Calculated properties

DFT-r2SCAN gives the orthorhombic CoAlO₃(100) surface [Pna2₁] (remark: with the H2O and NH3 split) an adsorption energy difference (H₂O minus NH₃) at a metal or metalloid cation site of -0.69 eV.